Calculated properties

a-SiO₂ terminated by OH at an areal density of 4.1 nm⁻², band of the Si-O stretch of OH bonded to Si (mixed with the motion of the slab's own bonds; the lower in wavenumber of 2 such; 3 modes per cell), 1.5 nm² surface cell / r2SCAN+rVV10 (remark: one small patch, and a learned potential made the glass) / average interatomic distance in the bonds that stretch 1.626 Å / Cartesian interatomic force constant along the bond 27.1 eV/Å² / assigned motion's contribution to the vibrational band 60 %
SiH₄/NiSi₂(111) (Si-terminated, Si precoverage 15.6 nm⁻²), supercell area of 1.15 nm² / rev-vdW-DF2 / Si–H bond length in the adsorbate 1.49 Å
4H-carborundum, complex of a vanadium-for-silicon substitution and an interstitial hydrogen atom, 4H polytype, charge 0, spin 1, on the quasi-cubic site of Si, about Cs symmetry, nucleus: Si with 4 C at 1.84 to 1.89 Å, 3.12 Å from the atom with the most spin, mean of 2 alike / DFT-HSE06 (remark: the isotropic part lacks core polarization) / Fermi-contact hyperfine coupling a for silicon-29 -6.03 MHz / b(²⁹Si) (A∥ = a + 2b) -0.61 MHz
clean wurtzite ZnO(101̄0), Cl atom (bonded to 2 Zn of the surface; Cl-surface Zn 2.25 to 2.47 Å) of the adsorbed product of the step TiCl3* → TiCl2* + Cl* (earlier: TiCl4 dissociates at its bond to Cl), θ = 0.75 nm⁻² / PBEsol ΔSCF on r2SCAN+rVV10 geometries (remark: its lab check passed, but had no case like this; the product may have lower forms) / Cl 2p3/2 core-level binding energy (CLBE, from the surface's pre-adsorption vacuum level, aligned to one measured peak) 204.51 eV
zinc-blende InP (F-43m), Mn on In's site, net spin 4 μB at charge 0 and 5 μB at charge -1 / DD-r2SCAN (remark: depends on the cell's size; such barriers missed their lab check, and real ones can be far lower) / Marcus hole-capture barrier, q = -1 0.12 eV
zinc blende indium(III) arsenide, gold-for-indium substitution, neutral defect with 2 unpaired electrons, concentration 1 × 10²⁰ cm⁻³ / PBEsol (partly with r2SCAN force constants) + T-matrix and Boltzmann transport (remark: the same calculation in r2SCAN missed its lab check; leaves out scattering by the defect's spin or reorientation; from a small supercell, whose images affect the defect strongly; the host's gap nearly or wholly closes in this functional) / κL (300 K, defect mass perturbation only) 15.7 W m-1 K-1 / LTC at 300 K with the defect modelled solely by changes in interatomic force constants 10.5 W m-1 K-1
amorphous InGaZnO4 (cooled at 270 K/ps), In atom (bonded to 6 O; 3.93 Å from the defect) at an O vacancy with one H 4.0 Å away (charge +1; as H on metal; the missing O was bonded to 1 In and 2 Zn; the metals nearest to the vacant site are Zn at 1.8 Å, In at 2.2 Å, Zn at 2.3 Å, In at 2.8 Å and Ga at 3.1 Å) / DFT-r2SCAN (remark: not checked against measurements; a learned potential made the glass; includes a lasting rearrangement of the glass; without the cell's charged background, about 0.2 eV higher per unit of positive charge; with the core hole its sign may differ) / initial-state indium 1s core-electron binding energy minus its mean value in the film without defects -0.42 eV / In 1s binding energy shift in the initial-state approximation, relative to the same atom without the defect -0.44 eV
amorphous HfO₂/amorphous InGa₃Zn₂O₈ heterostructure, O atom (bonded to 1 H at 1.00 Å and 3 Ga at 1.97 to 2.20 Å; bonded to the added H; 3.2 Å into the amorphous InGa3Zn2O8 from the interface) at Ti on Ga's site with added H (charge +2; 2.7 Å into the amorphous InGa3Zn2O8 from the interface) in a stack / r2SCAN ΔSCF on HSE06 geometries (remark: atoms' shifts narrowly missed their lab check; one small model of the interface; includes a wider rearrangement of the stack) / EB − ⟨EB⟩ for O 1s (average taken inside the amorphous InGa₃Zn₂O₈ without the defect) 1.00 eV